the reaction SiH(CH3)3* → Si(CH3)3* + H* on Mo(110) precovered with 4.5 N(CH3)2 per nm², 1.12 nm² cell
functional: optB88-vdW//rev-vdW-DF2
remark: the same calculation in rev-vdW-DF2 missed its lab check on clean surfaces' barriers; the layer rearranges into a higher form than its reference, and a lower one may exist; the clean surface's value is doubtful
energy of the transition state less that on the clean surface, both relative to the gas: 1.17 eV

surface reaction RhH(PF3)4(ads) → RhH(PF3)3(ads) + PF3(ads) on CO-covered Rh(111) (5.7 CO per nm²), cell cross-section 1.57 nm^2
functional: rev-vdW-DF2
remark: this method missed its lab check on clean surfaces' barriers; it binds differently on the clean surface; the clean surface's value is doubtful
energy of the transition state less that on the clean surface, both relative to the gas: 0.19 eV

the reaction Ru(dmpd)2* → Ru(CH3C(CH2)CHC(CH2)CH2)(dmpd)* + H* on Ru(10-15) precovered with 5.9 CO per nm², 1.69 nm² cell, dmpd: 2,4-dimethylpentadienyl
functional: rev-vdW-DF2
remark: this method missed its lab check on clean surfaces' barriers; it binds differently on the clean surface
energy of the transition state less that on the clean surface, both relative to the gas: 0.81 eV